| compound | symmetry | functional | V/N [Å3/atom] |
|---|---|---|---|
| Ga₂PbSiS₆ | #1 | r2SCAN+rVV10 | 22.6 |